Calculated properties

With ωB97M(2)//PBE0-D3(BJ), we obtain for the gas-phase reaction P(CH3)3 → P(CH3)2 + CH3 a ΔrH(298 K) of 315.4 kJ mol⁻¹.

With r2SCAN+rVV10//PBE0-D3(BJ), we obtain for the gas-phase reaction cyclo[CH(CH3)CH2CH2CH2CH2CH2] → cyclo[CH(CH3)CH2CH2CH2CHCH] + H2 (remark: not checked against measurements) a ΔrH(298 K) of 125.5 kJ mol⁻¹.

With r2SCAN-D4//ωB97X-D3(BJ), we obtain for the gas-phase abstraction GeCl2 + SiH3 → GeCl + SiH3Cl a ΔrH(298 K) of -34.6 kJ mol⁻¹.

Calculations on the gas-phase ligand exchange MoF5 + AlCl3 → MoClF4 + AlCl2F with ωB97M-V//ωB97X-D3(BJ) (remark: not checked against measurements) yield a ΔrH(298 K) of -23.9 kJ mol⁻¹, a Gibbs free energy of reaction at 100 °C and 1 bar of -25.0 kJ mol⁻¹, a Gibbs free energy of reaction at 200 °C and 1 bar of -25.6 kJ mol⁻¹, a Gibbs free energy of reaction at 300 °C and 1 bar of -26.3 kJ mol⁻¹ and a Gibbs free energy of reaction at 400 °C and 1 bar of -27.1 kJ mol⁻¹.

Calculations on the gas-phase insertion WCl5 + SiF2 → W(SiClF2)Cl4 with r2SCAN-D4//ωB97X-D3(BJ) (remark: the same calculation in ωB97M-V missed its lab check on transition metals' reaction enthalpies; strong spin-orbit coupling is left out) yield a ΔrH(298 K) of -160.6 kJ mol⁻¹.

With RPBE//PBE0-D3(BJ), we obtain for the gas-phase reaction Al(EtCp)(CH3)2 → Al(cyclo[C(CH2CH2)CHCHCHCH])(CH3) + CH4 (remark: not checked against measurements) a ΔrH(298 K) of 33.1 kJ mol⁻¹.

Calculations on the gas-phase reaction Rh(cod)Cp → RhCp + cod (cod: 1,5-cyclooctadiene) with CCSD(T)//PBE0-D3(BJ) (remark: not checked against measurements) yield a ΔrH(298 K) of 387.7 kJ mol⁻¹.

With PBE0-D3(BJ), we obtain for the gas-phase reaction ScCl3 + NH3 → ScCl2(NH2) + HCl (remark: not checked against measurements) a ΔH_rxn at 298 K of 91.1 kJ mol⁻¹ and an entropy of reaction, ΔS_rxn (T = 298 K, P = 1 bar) of 6 J/(mol K).